First-principles data

rVV10 predicts that Ca2Al2Se5 [P-3m1, #164] has a volume of 27 Å3/atom.

DFT-PBEsol gives ScCd2 [P6/mmm, #191] (remark: without LO-TO splitting) a maximum zone-center phonon frequency (no LO-TO splitting) of 172 cm-1.

DFT (r2SCAN) gives LiHfPtTl [F-43m] a formation enthalpy of -0.6 eV per atom.

hybrid DFT (HSE06) predicts that Ra4TeSeF4 [Cmmm, #65] has a maximum zone-centre phonon frequency ω_max of the modelled cell of 270.7 cm-1 and a Ra2TeF2–Ra2SeF2 mixing energy (I4/mmm endmembers as reference) of 8.794 meV/atom.